Compound & Space group & System & Functional & Remark & Result & expt. \\
\hline
SrCu3Zn2 & P6/mmm & on the lattice of SrRh3Zn2 & DFT-PBEsol & - & ρ$_{ph}$(300 K) in the ab plane 12.98 μΩ-cm; phonon resistivity ρ$_{ph}$ parallel to c at T = 300 K 5.513 μΩ-cm; electron-phonon mass enhancement parameter λ 0.331; electron mean free path (EMFP) at 300 K 12.54 nm & - \\
Cu$_{2}$Al$_{7}$ & P$\bar{3}$1m, no. 162 & in the unit cell of Ag$_{2}$Al$_{7}$ & DFT-PBEsol & doubtful & ρ$_{ph}$(300 K) in the ab plane 8.701 μΩ-cm; electron-phonon mass enhancement parameter λ 0.612 & - \\
Ag & Fm$\bar{3}$m, no. 225 & ε$_{biax}$ = +1.5% in the (111) plane & DFT-r2SCAN & - & ρ$_{ph}$(300 K) in the ab plane 1.963 μΩ-cm; phonon resistivity ρ$_{ph}$ parallel to c at T = 300 K 1.865 μΩ-cm; electron-phonon mass enhancement parameter λ 0.153; electron mean free path (EMFP) at 300 K 45.96 nm & unstrained Ag (Fm-3m): resistivity = 1.61 μΩ cm (298 K, high purity), resistivity = 1.6 μΩ cm (bulk), electron–phonon coupling constant = 0.11 (tunnelling) \\
Y$_{4}$AsS$_{3}$ & I4/mmm, no. 139 & in the unit cell of Y$_{4}$SbS$_{3}$ & DFT-r2SCAN & - & ρ$_{ph}$(300 K) in the ab plane 30.27 μΩ-cm; phonon resistivity ρ$_{ph}$ parallel to c at T = 300 K 31.22 μΩ-cm; electron-phonon mass enhancement parameter λ 0.575; electron mean free path (EMFP) at 300 K 4.677 nm & - \\